DFT results

Calculations on C2F6Hg2O6S2 in P-1, triclinic (at 1.5 GPa) with rVV10 yield a theoretical bandgap of 3.18 eV. With OFR2, we obtain for Sc4PAsBi2 in P2/m (-2% biaxial strain in the (010) plane) a theoretical bandgap of 0.00 eV. Calculations on CdIn4Sb4Se in R3m, rhombohedral with HSEsol yield a theoretical bandgap of 0.19 eV. Calculations on Mn2GaS4 in Fd-3m, cubic with r²SCAN (remark: not the ground state) yield a theoretical bandgap of 0.00 eV. With HSE06, we obtain for Li6PO5Br in F-43m (+1.5% biaxial strain in the (001) plane) a theoretical bandgap of 6.96 eV. Calculations on 1T-VS2 in P-3m1, trigonal (-1% biaxial strain in the (10-10) plane) with LDA yield a theoretical bandgap of 0.00 eV. With HSE06, we obtain for Ir3NiSi2 in Ibam, orthorhombic a theoretical bandgap of 0.00 eV. Calculations on CrNi3Se2S2 in Cmm2, orthorhombic with HISS yield a theoretical bandgap of 0.00 eV. With LDA, we obtain for Na5H4F in R-3m (+1% biaxial strain in the (0001) plane) a theoretical bandgap of 3.19 eV. With WC, we obtain for W2Cr3N5 in P-6m2, hexagonal a theoretical bandgap of 0.00 eV. Calculations on VRu3 in Pm-3m (on the lattice of VCo3) with r²SCAN yield a theoretical bandgap of 0.00 eV. With SCAN, we obtain for SnBi2ZrO6 in R3, rhombohedral a theoretical bandgap of 1.96 eV. With PBEsol+D3(BJ), we obtain for BaSnF6 in Fm-3m, cubic a theoretical bandgap of 5.86 eV. With HSE06, we obtain for Re3Ge in I4/mmm, tetragonal a theoretical bandgap of 0.00 eV. With HSE12+SOC, we obtain for LiZn2AlSe4 in I-4, tetragonal a theoretical bandgap of 3.22 eV. Calculations on C4H12Br4FeP in F-43m, cubic (+2% biaxial strain in the (001) plane, other dimensions held) with HSE06+D3 yield a theoretical bandgap of 3.26 eV.